DD-PBE0 on HSE06 geometries gives F on O's site next to N on O's site in monoclinic HfO2 in P21/c (charge -1, spin 1/2, on the O site with 4 Hf at a mean 2.20 Å and the O site with 3 Hf at a mean 2.08 Å, about C1 symmetry, nucleus: O with 4 Hf at 2.12 to 2.29 Å, 2.13 Å from the atom with the most spin) an a_iso(¹⁷O) of -3.74 MHz, a ¹⁷O anisotropic HFCC A_aniso (A∥ = A_iso + 2A_aniso) of -6.99 MHz, a ¹⁷O nuclear quadrupole coupling e²Qq/h of 0.36 MHz and a Voronoi spin population of the atom of 0.089 electrons.
DFT-HSE06 gives the fluorine-germanium pair (FO–GeSi) in α-quartz SiO2 in P3_221, No. 154 (charge 0, spin 1/2, about C1 symmetry, nucleus: O with 2 Si at 1.61 to 1.62 Å, 2.8 Å from the atom with the most spin) an a_iso(¹⁷O) of -62.3 MHz, a ¹⁷O anisotropic HFCC A_aniso (A∥ = A_iso + 2A_aniso) of -8.47 MHz, a ¹⁷O nuclear quadrupole coupling e²Qq/h of -5.47 MHz, an EFG asymmetry (Vxx − Vyy)/Vzz of 0.25, a Voronoi spin population of the atom of 0.078 electrons and a s-orbital spin population in the atom's PAW sphere of 0.007 electrons.